## bare Cu(111) versus amorphous HfO2 with 6.7 OH per nm², initial uptake of methoxo(methyl)bis(methylcyclopentadienyl)hafnium after the inhibitor bis(dimethylamino)dimethylsilane (100 Pa; a full layer wherever it stays), precursor at 10 Pa
transition-state theory on rev-vdW-DF2//r2SCAN+rVV10 (no better than guessing on published processes) results
remark: this method missed its lab check on sticking probabilities; first steps on ideal surfaces, not a film's selectivity; one patch of a glass that a learned potential made; the limits are for a further step that takes 1 s or no time; this approach missed its lab check on selectivity; uptake on Cu(111) may be too high; uptake on HfO2 is rough
lower limit of log_10[R_uptake(Cu(111))/R_uptake(HfO2)] at 150 °C: 13.9
lower limit of log_10[R_uptake(Cu(111))/R_uptake(HfO2)] at 250 °C: 11.4
lower limit of log_10[R_uptake(Cu(111))/R_uptake(HfO2)] at 350 °C: 9.7
upper limit of log10 of the uptake rate on Cu(111) over that on HfO2 at 150 °C: 23.7
upper limit of log10 of the uptake rate on Cu(111) over that on HfO2 at 250 °C: 19.4
upper limit of log10 of the uptake rate on Cu(111) over that on HfO2 at 350 °C: 16.5